PET-MAD-S 1.6 (machine-learned potential) gives RhPt [R-3m] a formation energy from the elements of -0.06 eV atom⁻¹.